Simulation summary

ZrO2 (Pca21), +3% biaxial strain in the (010) plane | GGA-PBEsol | electron band mass: 1.20 mₑ
monoclinic AlGa2PSe3 (No. 8) | LAK | electron band mass: 0.19 mₑ
rhombohedral CuSbSeTe (No. 166) | mTASK | electron band mass: 0.17 mₑ
Ca4Ti3O10 (I4/mmm) | N12 | electron band mass: 0.63 mₑ
C2ClNO (P-1) | MGGAC (remark: doubtful) | electron band mass: 4.54 mₑ
CdHgZn4Se6 (P3m1) | r²SCAN | electron band mass: 0.09 mₑ
orthorhombic CCl2F3I (No. 64), +2.4% axial strain along [001] at fixed cross-section | r2SCAN+D3(BJ) (remark: doubtful) | electron band mass: 3.13 mₑ
scheelite-type O4PbW (No. 88), uniaxial [001] strain of +0.5% | r²SCAN | electron band mass: 1.02 mₑ
rhombohedral HfLa2MgO6 (No. 148) | HSE06 (remark: doubtful: two programs disagree under PBEsol) | electron band mass: 1.51 mₑ
monoclinic C2N4O4Se3 (No. 15) | rVV10 (remark: doubtful) | electron band mass: 1.91 mₑ
orthorhombic ordered Mg0.2Zn0.8O (No. 71) | HSE06 | electron band mass: 0.25 mₑ
tetragonal AgBr2H (No. 140) | r²SCAN | electron band mass: 0.24 mₑ
monoclinic F8Na3Ta (No. 15), (100) biaxial strain, ε∥ = +2%, ε⊥ = 0 | GGA-PBEsol (remark: doubtful) | electron band mass: 6.66 mₑ
Si (C2/m), +1.2% biaxial strain in the (010) plane | rSCAN (remark: doubtful: the k-points may have missed a band edge, or a crossing of bands) | electron band mass: 0.30 mₑ [lab value: unstrained Si (phase not stated): electron mass = 0.19 m_e (lowest value of the anisotropic mass)]
wolframite-type MgO4W, uniaxial [010] strain of -0.5% | r²SCAN | electron band mass: 2.42 mₑ
monoclinic AuO2Sr (No. 12), uniaxial [010] strain of -1% | r²SCAN | electron band mass: 0.54 mₑ
monoclinic benzene (C6H6) (P21/c), +3% biaxial strain in the (001) plane, other dimensions held | optB88-vdW (remark: doubtful) | electron band mass: 1.66 mₑ
monoclinic BrI6K (No. 12) | LDA | electron band mass: 0.21 mₑ
monoclinic CaO11Sb2Ta2 (No. 8) | GGA-PBEsol | electron band mass: 0.47 mₑ
triclinic C10H6Se2 (No. 2), under an applied pressure of 0.5 GPa | rVV10 | electron band mass: 1.26 mₑ
triclinic C9H5N (No. 2), under an applied pressure of 1 GPa | HLE16 (remark: doubtful) | electron band mass: 4.20 mₑ
ScGaB2O6 (R-3) | AM05 | electron band mass: 1.66 mₑ
BaMgAsH (P4/nmm) | r²SCAN | electron band mass: 0.59 mₑ
monoclinic CdGa4P4Se (No. 8) | GGA-PBEsol (remark: doubtful: it relaxed to a cell whose proportions differ from the given one's by over 8%) | electron band mass: 0.10 mₑ
wolframite InO4Ta, uniaxial [100] strain of -2% | GGA-PBEsol | electron band mass: 1.03 mₑ
Rb2Pt3S4 (Fmmm), -2% biaxial strain in the (001) plane | r²SCAN | electron band mass: 0.84 mₑ
cubic Cs6F2O8STe (No. 216), (111) biaxial strain, ε = -1.5% | r²SCAN | electron band mass: 0.88 mₑ
rhombohedral CuGaO6Si2 (No. 146), under an applied pressure of 20 GPa | GLLB-SC | electron band mass: 0.42 mₑ
tetragonal ordered Mg0.4Hg0.6Te (No. 119), (001) biaxial strain, ε = +1.6% | r²SCAN | electron band mass: 0.07 mₑ
monoclinic BiSe2 (No. 12), -3.6% axial strain along [010] at fixed cross-section | rev-vdW-DF2 | electron band mass: 0.21 mₑ
triclinic C16H11BrO (No. 1) | LDA (remark: doubtful) | electron band mass: 5.46 mₑ
wolframite-type GaTaO4 (P2/c), +2% biaxial strain in the (010) plane | GGA-PBEsol | electron band mass: 0.91 mₑ